| crystal | symmetry | system | method | remark | result | lab value |
|---|---|---|---|---|---|---|
| Sb₂CrS₆ | P1̄ | - | DFT (LDA) | doubtful: the average over energy may be far from the value at the Fermi level itself, and can even change the other way | spin polarisation near the Fermi level -2.38 % | - |
| VY₂O₅ | C2/c | Fe_V center, substituted fraction x = 1/4 | DFT-HSE06 | - | lattice constant a 15.08 Å; lattice constant b 6.835 Å; lattice constant c 10.37 Å; mean distance from the doped site to its 4 nearest neighbours 1.861 Å; change in volume per atom 0.289 % | - |
| Cs2GeBr4ClI | I4mm | - | DFT (LDA) | doubtful: it includes the strain energy of another functional's geometry | energy of mixing from Cs2GeCl5I and Cs2GeBr5I in the I4mm structure 3.021 meV/atom | - |
| YMoO3 | Pnma | (100) surface, 8.8 Å film | DFT-PBEsol | not the ground state; doubtful: the cells may be in different spin or electronic states, so their differences needn't come from the stated change | density of states within about 0.2 eV of the Fermi level 0.313 states/eV per atom; spin polarisation near the Fermi level 35.08 %; largest spin moment on one atom 0.842 μB | - |
| Au₂TbSi₂ | I4/mmm | - | DFT-r2SCAN | - | density of states within about 0.4 eV of the Fermi level 0.760 states/eV per atom; spin polarisation near the Fermi level -66.94 %; largest spin moment on one atom 5.846 μB | ordered moment = 8.7 μB (for Tb) |
| Mo3S5Se | P3m1 | neutral S-on-Se antisite, 36-atom cell | GFN1-xTB (tight binding) | doubtful: it relaxed to a cell whose proportions differ from the given one's by over 8% | calculated widest gap near the Fermi level 0.663 eV; calculated gap between filled and empty levels 0.663 eV | - |
| monoclinic wolframite-type WCuO₄(010) surface | P2/c | slab thickness = 5.5 Å | HSEsol | not the ground state | electron affinity 5.7 eV | - |
| Tl₅Cl₃Br₂(010) surface | C2/m | slab thickness = 6.6 Å | DFT-HSE06 | - | electron affinity 2.4 eV | - |
| SnY₄Mg₃ | R3̄m | Ag_Mg center (next to 3 Mg, 3 Sn and 8 Y), substituted fraction x = 1/12 | MACE-MPA-0 (machine-learned potential) | - | substitution energy -0.4 eV | - |
| CuBa₂O₂F₂ | I4/mmm | V_F⁰ center, supercell of 35 atoms | DFT-r2SCAN | - | density of states within about 0.4 eV of the Fermi level 0.093 states/eV per atom | - |
| Co₇Rh₂Ir₅ | P3m1 | Pt_Co center (site 6 of 7), 14.3% Pt-doped | DFT-r2SCAN | doubtful | net spin moment of the cell 14.62 μB | - |
| VTiNb₂S₅O₃ | Cm | - | DFT-PBEsol | - | volume 16 Å³/atom | - |